{"formula": "cubic CsK2Sb (cesium potassium antimonide)", "sg": "Fm-3m", "case": "-3% biaxial strain in the (001) plane, other dimensions held", "xc": "r2SCAN meta-GGA", "energy difference ΔE with respect to the unstrained lattice [meV per atom]": 8.729, "average in-plane stress (tensile positive) [GPa]": -1.191}